First-principles data

gas-phase reaction OCHCHCO → OCCHCO + H by CCSD(T)//PBE0-D3(BJ) (remark: not checked against measurements) => enthalpy of reaction at 298 K 375.6 kJ mol⁻¹
α-Al₂O₃(0001) slab with a fluorinated surface holding 15.3 F per nm², reaction Al* + 3 F* + 2 CH3CN(g) → Al vacancy + AlF3(CH3CN)2(g) at a top Al atom (originally bonded to 3 O and 3 F), simulation cell with a 1.37 nm² cross-section parallel to the surface by RPBE//r2SCAN+rVV10 (remark: not checked against measurements) => overall reaction energy per atom removed 1.13 eV
Zr₅Sn₃N (P6₃/mcm), DFT-r2SCAN optimised crystal structure by LAK => average Fermi velocity 3.33 ×10⁵ m/s
β-phase Si₃N₄(0001) covered by 6.0 OH and 6.0 NH per nm², pyridine adsorbed, 1.50 nm² supercell, gas pressure 10 Pa by transition-state theory on r2SCAN+rVV10 (remark: not checked against measurements; the slab has a lower form) => log10 of the equilibrium site occupancy (fraction of sites) by the intact molecule at 250 °C, neglecting reactions -5.2
single gas-phase pair of neutral Sr and Pb atoms, lowest state found, V(r)/(Z_1Z_2e²/4πε_0r) by scalar-relativistic r2SCAN (remark: not checked against measurements) => screening function at an interatomic distance of 0.8 Å 0.0128, screening function at an interatomic distance of 0.9 Å 0.00896, screening function at an interatomic distance of 1 Å 0.00635
Ge–Ge bond oxidation in Ge(OH)₃-GeH₃ (a germanium cluster model) by H₂O₂ in aqueous solution, stepwise oxidative pathway, 1 M etchant, 3 added explicit waters by ωB97M-V/C-PCM//B3LYP-D4 (remark: this method missed its lab check) => ΔG of the reactant complex vs. separated reactants (25 °C) 17.5 kJ mol⁻¹, free energy ΔG of the reaction intermediate referenced to infinitely separated reactants (adduct, 25 °C) 75.6 kJ mol⁻¹, TS2 free energy at 25 °C referenced to infinitely separated reactants (Ge-O bond making, Ge-Ge and O-O bond breaking) 111.4 kJ mol⁻¹, Gibbs free energy of the product complex relative to the separated reactants at 25 °C -349.2 kJ mol⁻¹
Rh_2 cluster adsorbed on W(110), best structure from the search, no reaction with the substrate by PBEsol (remark: the same calculation in r2SCAN+rVV10 missed its lab check) => E_b = [n E_adatom/slab − E_cluster/slab − (n − 1) E_slab]/n 0.04 eV, energy cost of splitting off one atom as an isolated adatom 0.08 eV, energy per metal atom referenced to the bulk phase of the metal -0.45 eV, per-atom atomisation energy of the adsorbed cluster into gas-phase atoms, leaving the clean slab 7.12 eV
bare CoSi2(111), ending in a Si-Co-Si trilayer, C atom (in C8H21N2Si; bonded to N and 3 C; C-N 1.48 Å, C-C 1.52 to 1.53 Å) of reacted SiH2(NHtBu)2 (split into C8H21N2Si (on Co and Si) and H (on Co and Si)), coverage 0.91 per nm² by PBEsol ΔSCF on r2SCAN+rVV10 geometries (remark: not checked against measurements; other products may be lower; the hole is probably overscreened in this small cell; a charge-transfer final state, so the main line may lie higher) => core-level C 1s binding-energy shift (relative to C bonded to N and 3 C in gaseous SiH2(NHtBu)2, after adding the adsorbate-free surface's work function) -0.03 eV
Mo at the (10-12)[1-210] symmetric tilt grain boundary in hcp Ru, substitutional at Ru site, 1.46 solute atoms/nm² by r2SCAN => min. Mo-Ru interatomic distance, d_min 2.59 angstrom, Bader charge q_B of the Mo impurity 0.84 e, extra boundary-normal displacement of the grains compared with the clean boundary (positive = expansion) 0.01 angstrom
the first intermediate in the aqueous cleavage of the Si-O bond of SiF3-OSiH3 (a cluster model of SiO2) by H3PO4, 3 further explicit waters, etchant at 1 mol/L, associative path; at this point: adduct by ωB97M-V/SMD//B3LYP-D4 => bond order (Wiberg) of the Si–O linkage to the departing fragment 0.71, IAO-derived charge of the silicon center 2.00 e, IAO charge on the leaving O -1.02 e
amorphous indium gallium zinc oxide (In:Ga:Zn = 1:1:2 in atomic ratio) with interstitial hydrogen, 162-atom cell, configuration 3 by HSE06 + transition-state theory with r2SCAN prefactors (remark: a learned potential made the glass; the activation energy is too high, to judge by measurements) => lg(D / cm² s⁻¹) at 100 °C for q = +1 -15.4, lg(D / cm² s⁻¹) at 200 °C for q = +1 -12.5, lg(D / cm² s⁻¹) at 300 °C for q = +1 -10.5, lg(D / cm² s⁻¹) at 400 °C for q = +1 -9.2
amorphous indium gallium zinc oxide with an atomic ratio of In:Ga:Zn = 5:1:6, O atom (bonded to 2 In and 1 Zn; to 2 In and 2 Zn without the defect; 3.71 Å from the defect) at interstitial H (charge +1; as a hydroxyl; nearest metals Zn at 2.5 Å, Zn at 2.6 Å, In at 2.6 Å, In at 2.6 Å and In at 2.8 Å) by r2SCAN (remark: such values missed their lab check; a learned potential made the glass) => oxygen-17 quadrupolar coupling C_Q 4.86 MHz, asymmetry η_Q of the quadrupole coupling tensor 0.26
gas-phase dissociative ionization e⁻ + CF3C≡CH → CF2CCH⁺ + F + 2 e⁻, parent molecule: 3,3,3-trifluoropropyne by r2SCAN-D4//ωB97X-D3(BJ) => thermodynamic energy threshold E_thr at 0 K 12.98 eV
GaN(0001) 2×2 (N adatoms, H-covered), neutral Zn atom on Ga's site, cell cross-section 1.05 nm² parallel to the surface by HSE06-D3(BJ)//r2SCAN+rVV10 (remark: r2SCAN+rVV10 missed its lab check; the polar slab has an unscreened field) => segregation energy from the fifth atomic layer to the top atomic layer (a covered site) (negative if favourable) -0.17 eV, energy change on moving the solute from the fifth to the third atomic layer (negative if favourable) -0.44 eV
gaseous C6H5Cl, name: chlorobenzene by binary-encounter-Bethe (BEB) theory on Hartree-Fock orbitals with an ωB97M-V threshold (remark: not checked against measurements) => total electron-impact ionization cross section at 10 eV 0.213 Å², total electron-impact ionization cross section at 12 eV 0.890 Å², total electron-impact ionization cross section at 15 eV 2.31 Å², total electron-impact ionization cross section at 20 eV 5.40 Å², total electron-impact ionization cross section at 30 eV 10.1 Å², total electron-impact ionization cross section at 50 eV 14.2 Å²
alpha-quartz silicon(IV) oxide, Au interstitial (Auᵢ), spin magnetic moments of 1 and 0 μB in charge states 0 and -1, respectively, metastable in charge state -1 by DD-r2SCAN (remark: one charge is never the lowest (negative U); such barriers missed their lab check, and real ones can be far lower) => classical thermal barrier for electron capture from the 1D configuration-coordinate model, starting charge state 0 0.92 eV, Marcus barrier height for electron trapping at the defect with charge 0 1.05 eV
gas-phase ion-pair formation e⁻ + SiMe(vinyl) → SiMe⁺ + C2H3⁻ + e⁻ by CCSD(T)//ωB97X-D3(BJ) (remark: not checked against measurements) => thermodynamic energy threshold E_thr at 0 K 9.98 eV
AlMeCl2 adsorbed on hydroxylated monoclinic HfO2(-111), with 2.3 terminal OH and 2.3 bridging OH per nm², coverage 0.76 per nm², intact by r2SCAN+rVV10 (remark: a bond of the surface opens) => surface deformation energy 2.22 eV, adsorbate strain energy (distortion/interaction analysis) 2.46 eV, interaction energy between the deformed adsorbate and the deformed surface -7.90 eV, E_ads,nl (nonlocal dispersion part of the adsorption energy) -0.45 eV
amorphous indium gallium zinc oxide with an atomic ratio of In:Ga:Zn = 4:2:3, In atom (neighbours O at 2.12, 2.19, 2.19, 2.23, 2.24 and 2.47 Å; nearest metal Zn at 3.09 Å; 4.97 Å from the defect) at an O vacancy (charge +1; the missing O was bonded to 3 In and 1 Zn; nearest metals Zn at 2.0 Å, In at 2.1 Å, In at 2.6 Å, In at 3.1 Å and Zn at 3.6 Å) by LAK on r2SCAN geometries (remark: a learned potential made the glass; it may ionize in a larger cell; this form is never the stable one in HSE06) => s contribution to the local spin moment in the PAW sphere 0.007 electrons, p component of the local spin magnetization in the PAW sphere 0.004 electrons, d contribution to the atomic spin moment inside the PAW sphere 0.001 electrons
YAl (Cmcm), chemical (antisite) disorder, degree of long-range order η = 0.00, 1 for perfect order, 0 for a random alloy by r2SCAN on PBEsol geometries (remark: even the perfect host changes shape in PBEsol, so it may not keep this structure; the lattice partly rebuilt itself on relaxing; a cell changed shape, which a film might not allow) => approx. Y share of PDOS(E_F) 91 %, approx. Al share of PDOS(E_F) 9 %
an isolated pair of neutral Tc and Os atoms, lowest electronic state found, head-on collision, by centre-of-mass energy by scalar-relativistic r2SCAN (remark: not checked against measurements; r2SCAN's free Tc atom has a configuration that isn't the lowest in CCSD(T); lacks spin-orbit coupling, which matters here) => distance of closest approach at 1 eV 1.669 angstrom, distance of closest approach at 3 eV 1.625 angstrom, distance of closest approach at 10 eV 1.520 angstrom, distance of closest approach at 30 eV 1.369 angstrom, distance of closest approach at 100 eV 1.159 angstrom
fcc Cu(111) / one sheet of 2H-TaS2 / fcc Cu(111) junction, listed from the bottom up, matched at 12:7:12 surface cells, strained by up to 0.4%, each crystal's close-packed rows turned from the last one's by 11° then 11°, the two leads aligned, taking the sheet's zigzag rows by r2SCAN+rVV10 (remark: an idealized interface) => interlayer spacing (between the lower Cu and the 2H-TaS2) 2.21 Å, shortest Cu-S distance (between the lower Cu and the 2H-TaS2) 2.26 Å, shortest Cu-Ta distance (between the lower Cu and the 2H-TaS2) 3.80 Å
amorphous In-Ga-Zn oxide (In:Ga:Zn = 1:3:6), Zn atom (neighbours O at 1.97, 2.03, 2.09 and 2.10 Å; H at 1.70 Å; nearest metal Zn at 2.95 Å; 1.7 Å from the defect) at interstitial H (charge 0; as H on metal; nearest metals Zn at 1.7 Å, In at 2.3 Å, Zn at 2.5 Å, Ga at 2.6 Å and Ga at 3.2 Å) by r2SCAN (remark: a learned potential made the glass; the structure isn't a minimum in HSE06; the isotropic part lacks core polarization; this form is never the stable one in HSE06) => zinc-67 isotropic hyperfine constant -55.7 MHz, smallest-magnitude ⁶⁷Zn A-tensor principal component -39.9 MHz, intermediate-magnitude principal value of the ⁶⁷Zn hyperfine tensor -55.5 MHz, zinc-67 principal hyperfine parameter A of largest magnitude -71.7 MHz
polar orthorhombic zirconium(IV) oxide, Ce dopant on a Zr site (CeZr) by DD-RSH-CAM => shortest Ce–O separation, defect charge -3 2.26 angstrom, displacement of Ce from the lattice site in charge state -3 0.23 angstrom